DFT results

triclinic Chevrel phase EuMo₆S₈ by r²SCAN => centre of gravity of the occupied S 3p states with respect to the Fermi energy -3.79 eV
Th₆AsSe₂S₃ [C2/m] by r²SCAN => centre of gravity of the occupied As 4p states with respect to the Fermi energy -3.36 eV, 4p orbital population per Se atom (occupied states) 4.3, centre of gravity of the occupied Se 4p states with respect to the Fermi energy -4.99 eV, 3p orbital population per S atom (occupied states) 4.2, centre of gravity of the occupied S 3p states with respect to the Fermi energy -5.44 eV